Computed values

Task: estimate the HSE06 result for BaLa2Hg3 in P4/mmm.
Answer: lowest zone-centre optic mode frequency (negative when imaginary) 38.50 cm^-1

Q: What does r2SCAN+D3(BJ) give for rhombohedral BaClBr in R-3m?
A: The calculated bandgap energy is 5.5 eV.